Computed values

adsorbate-free Mo(110), surface Mo atom (bonded to 10 Mo, and to N and Ta of the adsorbate; 0.2 Å above the adsorbate-free surface's top heavy atom) beside reacted Ta(NMe2)5 (split into C8H24N4Ta (on Mo) and C2H6N (on Mo)), adsorbed at a surface density of 0.89 × 10¹⁴ per cm² by r2SCAN ΔSCF on r2SCAN+rVV10 geometries (remark: its lab check passed, but had no case like this; other products may be lower) → EB(Mo 3d5/2) (EF = 0, calibrated to one experimental line) 227.86 eV, Mo 3d5/2 relative binding energy (substrate line set to zero) -0.03 eV, initial-state Mo 3d5/2 chemical shift referenced to the substrate signal 0.07 eV, ΔBE_final(Mo 3d5/2) vs. substrate peak -0.10 eV